Simulation summary

crystal; system; method; remark; result
(111) face of bare copper; ordered monolayer of the amine C6H7N (R-NH2 → RNH2*, R = phenyl), coverage 4.55 molecules nm⁻², 2 per surface cell; optB88-vdW on rev-vdW-DF2 geometries; "this kind of calculation missed its lab check; such changes were mostly too negative; noisy by about 0.05 eV; not every molecule is bonded to the surface"; Φ_coated − Φ_uncoated -1.40 eV
(111) face of bare gold; ordered monolayer of the thiol C2H6S (R-SH → RS* + ½ H2, R = ethyl), coverage 4.58 molecules nm⁻², 1 per surface cell; optB88-vdW on rev-vdW-DF2 geometries; "this kind of calculation missed its lab check; without the metal adatoms that real thiolates bind; such changes were mostly too negative; noisy by about 0.05 eV; without the herringbone reconstruction"; Φ_coated − Φ_uncoated -1.44 eV
bare α-Al2O3(0001); ordered monolayer of the carboxylic acid C13H26O2 (R-COOH → RCOO* + H*, R = dodecyl, H* on a surface anion), 2.56 molecules per nm², 1 per cell; r²SCAN+rVV10 on rev-vdW-DF2 geometries; "this kind of calculation missed its lab check; such changes were mostly too negative"; ΔΦ (vacuum level shift, no band bending) -0.19 eV
(110) face of bare tungsten; ordered monolayer of the carboxylic acid C13H26O2 (R-COOH → RCOO* + ½ H2, R = dodecyl), coverage 3.54 molecules nm⁻², 1 per surface cell; rev-vdW-DF2; "this kind of calculation missed its lab check; such changes were mostly too negative; a carboxylate has bent over, and binds through its carbon too; a packing with broken molecules is lower, so the layer may not last"; Φ_coated − Φ_uncoated -1.08 eV
(111) face of bare platinum; ordered monolayer of the thiol C4H10S (R-SH → RS* + ½ H2, R = butyl), coverage 5 molecules nm⁻², 1 per surface cell; BEEF-vdW on rev-vdW-DF2 geometries; "this kind of calculation missed its lab check; such changes were mostly too negative"; Φ_coated − Φ_uncoated -2.15 eV
H–Ge(100)-2×1 (two H per dimer, one on each Ge); ordered monolayer of the alkene C8H8 (Ge-H* + R-CH=CH2 → Ge-CH2CH2R*, R = phenyl), coverage 3.13 molecules nm⁻², 2 per surface cell; optB88-vdW on rev-vdW-DF2 geometries; "this kind of calculation missed its lab check; such changes were mostly too negative"; ΔΦ (vacuum level shift, no band bending) -0.52 eV
(0001) face of bare ruthenium; ordered monolayer of the phosphonic acid C12H27O3P (R-PO(OH)2 → RPO3* + H2, R = dodecyl), coverage 3.97 molecules nm⁻², 1 per surface cell; r²SCAN+rVV10 on rev-vdW-DF2 geometries; "this kind of calculation missed its lab check; such changes were mostly too negative"; Φ_coated − Φ_uncoated -1.04 eV
pristine TiN(100); ordered monolayer of the phosphonic acid C4H11O3P (R-PO(OH)2 → RPO3H* + ½ H2, R = butyl), coverage 3.2 molecules nm⁻², 2 per surface cell; optB88-vdW on rev-vdW-DF2 geometries; "this kind of calculation missed its lab check; such changes were mostly too negative; noisy by about 0.05 eV"; Φ_coated − Φ_uncoated 0.40 eV
bare rutile TiO2(110); ordered monolayer of the thiol C8H18S (R-SH → RS* + H*, R = octyl, H* on a surface anion), coverage 5.23 molecules nm⁻², 2 per surface cell; optB88-vdW on rev-vdW-DF2 geometries; "this kind of calculation missed its lab check; sensitive to the slab's thickness; such changes were mostly too negative; not every molecule is bonded to the surface; protons moved, so the layer isn't quite the equation's product"; ΔΦ (vacuum level shift, no band bending) -1.63 eV
bare monoclinic HfO2(001); ordered monolayer of the carboxylic acid C19H38O2 (R-COOH → RCOO* + H*, R = octadecyl, H* on a surface anion), 3.79 molecules per nm², 1 per cell; rev-vdW-DF2; "this kind of calculation missed its lab check; such changes were mostly too negative; includes a rearrangement of the surface"; ΔΦ (vacuum level shift, no band bending) -1.79 eV
pristine Cu2O(111); ordered monolayer of the phosphonic acid C4H11O3P (R-PO(OH)2 → RPO3H* + H*, R = butyl, H* on a surface anion), coverage 3.23 molecules nm⁻², 1 per surface cell; optB88-vdW on rev-vdW-DF2 geometries; "this kind of calculation missed its lab check; such changes were mostly too negative; a non-stoichiometric surface may be more stable; includes a rearrangement of the surface"; ΔΦ (vacuum level shift, no band bending) -0.89 eV
bare Co(0001); ordered monolayer of the phosphonic acid C6H7O3P (R-PO(OH)2 → RPO3* + H2, R = phenyl), 4.76 molecules per nm², 2 per cell; rev-vdW-DF2; "this kind of calculation missed its lab check; such changes were mostly too negative"; Φ_coated − Φ_uncoated -1.94 eV
Si(100)-(2×1), with one H on each dimer atom; ordered monolayer of the alkyne C14H26 (Si-H* + R-C≡CH → Si-CH=CHR*, R = dodecyl), 3.38 molecules per nm², 2 per cell; r²SCAN+rVV10 on rev-vdW-DF2 geometries; "this kind of calculation missed its lab check; such changes were mostly too negative"; ΔΦ (vacuum level shift, no band bending) -0.87 eV
(111) face of bare silver; ordered monolayer of the thiol C2H6S (R-SH → RS* + ½ H2, R = ethyl), coverage 4.63 molecules nm⁻², 1 per surface cell; optB88-vdW on rev-vdW-DF2 geometries; "this kind of calculation missed its lab check; without the metal adatoms that real thiolates bind; such changes were mostly too negative; noisy by about 0.05 eV"; Φ_coated − Φ_uncoated -0.63 eV
(110) face of bare molybdenum; ordered monolayer of the carboxylic acid C5H10O2 (R-COOH → RCOO* + ½ H2, R = butyl), coverage 4.77 molecules nm⁻², 1 per surface cell; r²SCAN+rVV10 on rev-vdW-DF2 geometries; "this kind of calculation missed its lab check; such changes were mostly too negative; a carboxylate has bent over, and binds through its carbon too"; Φ_coated − Φ_uncoated -0.94 eV
pristine m-ZrO2(-111); ordered monolayer of the thiol C8H18S (R-SH → RS* + H*, R = octyl, H* on a surface anion), coverage 2.25 molecules nm⁻², 1 per surface cell; optB88-vdW on rev-vdW-DF2 geometries; "this kind of calculation missed its lab check; such changes were mostly too negative"; ΔΦ (vacuum level shift, no band bending) -0.75 eV
SiO2(101) (α-cristobalite, 4.9 single Si-OH/nm²); ordered monolayer of the silanetriol C11H26O4Si (O-H* + R-Si(OH)3 → O-Si(OH)2R* + H2O, R = 11-hydroxyundecyl), coverage 2.45 molecules nm⁻², 1 per surface cell; BEEF-vdW on rev-vdW-DF2 geometries; "this kind of calculation missed its lab check; such changes were mostly too negative; the silanes aren't cross-linked"; ΔΦ (vacuum level shift, no band bending) -0.62 eV